## ZnNi2F6 (P42/mnm)
r²SCAN+U results
average nickel spin moment with its induced spin polarisation included: 2 μB

## CrVO4-type titanium(III) phosphate (Cmcm)
r²SCAN+U results
average titanium spin moment with its induced spin polarisation included: 1 μB